DFT results

Ti3TaWC5 in R3m, neutral Ti vacancy (site 2 of 3), 40-atom cell, from the pure elements / r2SCAN (remark: doubtful: the cell's symmetry or starting geometry may have kept it from a lower structure) / defect formation enthalpy ΔH<sub>f</sub>: 7.48 eV
AuAsTe in Pnma, Va<sub>Te</sub><sup>0</sup> defect, 24-atom cell, from the pure elements / revTPSS (remark: doubtful: it includes the strain energy of another functional's geometry) / defect formation enthalpy ΔH<sub>f</sub>: 1.27 eV
HfFe4Pd in F-43m, neutral Hf-on-Pd antisite, 24-atom cell, from the pure elements / PET-OMat-S (machine-learned potential) / defect formation enthalpy ΔH<sub>f</sub>: -1.09 eV
Sc<sub>4</sub>InS<sub>2</sub> in Cmcm, Va<sub>Sc</sub><sup>0</sup> defect (10-fold site), 28-atom cell, from the pure elements / PBEsol (remark: doubtful: it relaxed to a cell whose proportions differ from the given one's by over 8%) / defect formation enthalpy ΔH<sub>f</sub>: 2.22 eV
ZrRhAs in P31m, neutral H interstitial, 27-atom cell, from the pure elements / SCAN+rVV10 (remark: doubtful: it includes the strain energy of another functional's geometry) / defect formation enthalpy ΔH<sub>f</sub>: 0.53 eV
Sc<sub>2</sub>PbZrO<sub>6</sub> in R3, Va<sub>Zr</sub><sup>0</sup> defect, 70-atom cell, from the pure elements / r2SCAN+rVV10 (remark: doubtful: it includes the strain energy of another functional's geometry) / defect formation enthalpy ΔH<sub>f</sub>: 12.67 eV
Ti2VMo5N4 in Pmm2, neutral Mo vacancy (site 1 of 5), 24-atom cell, from the pure elements / r2SCAN / defect formation enthalpy ΔH<sub>f</sub>: 2.43 eV
InGa<sub>7</sub>As<sub>2</sub>Sb<sub>6</sub> in P1, Va<sub>Sb</sub><sup>0</sup> defect (site 1 of 6), 32-atom cell, from the pure elements / r2SCAN / defect formation enthalpy ΔH<sub>f</sub>: 3.09 eV
spinel Yb<sub>2</sub>FeS<sub>4</sub>, Va<sub>Fe</sub><sup>0</sup> defect, 28-atom cell, from the pure elements / SOGGA11 (remark: doubtful: it includes the strain energy of another functional's geometry) / defect formation enthalpy ΔH<sub>f</sub>: 0.49 eV
Hf2ZrCo2Si3 in Cmcm, neutral Si vacancy (next to 2 Co, 4 Hf and 3 Zr), 48-atom cell, from the pure elements / SG4 (remark: doubtful: it includes the strain energy of another functional's geometry) / defect formation enthalpy ΔH<sub>f</sub>: 4.44 eV
Hf2PtSe3Te3, neutral Te vacancy (site 1 of 3) in a sheet, 27-atom cell, from the pure elements / LDA (remark: doubtful: it includes the strain energy of another functional's geometry) / defect formation enthalpy ΔH<sub>f</sub>: 1.16 eV
Ba<sub>2</sub>Pt<sub>3</sub>PdGa<sub>4</sub> in C222, Va<sub>Ga</sub><sup>0</sup> defect (site 2 of 3), 30-atom cell, from the pure elements / HSE06 (remark: doubtful: it includes the strain energy of another functional's geometry) / defect formation enthalpy ΔH<sub>f</sub>: 1.50 eV